Compound & Symmetry & Case & Theory & Remark & Initial-state shift in Y 3d core-electron binding energy (ΔCEBE) from its perfect-crystal value, for a single atom 2.9 Å from the defect center [eV] & Initial-state shift in Y 3d core-electron binding energy (ΔCEBE) from its perfect-crystal value, for a single atom 3.2 Å from the defect center [eV] & Initial-state shift in Y 3d core-electron binding energy (ΔCEBE) from its perfect-crystal value, for a single atom 3.3 Å from the defect center [eV] & Initial-state shift in Y 3d core-electron binding energy (ΔCEBE) from its perfect-crystal value, for a single atom 3.7 Å from the defect center [eV] & Initial-state shift in Y 3d core-electron binding energy (ΔCEBE) from its perfect-crystal value, for a single atom 3.8 Å from the defect center [eV] & Initial-state shift in Y 3d core-electron binding energy (ΔCEBE) from its perfect-crystal value, for a single atom 4.2 Å from the defect center [eV] \\
\hline
cubic Y2O3 & Ia-3 & vacancy of O next to a vacancy of Y, charge -1, on the Y site with 6 O at 2.25 to 2.33 Å & r2SCAN & such values missed their lab check, which had only other elements & -0.17 & 0.16 & 0.20 & -0.54 & -0.45 & -0.53 \\